With DFT (LDA), we obtain for a chlorine atom occupying an oxygen lattice site (Cl_O) in caesium aluminate (CsAlO2) (Fd-3m) (1 in 16) a calculated widest gap near the Fermi level of 4.164 eV and a calculated gap between filled and empty levels of 0.000 eV.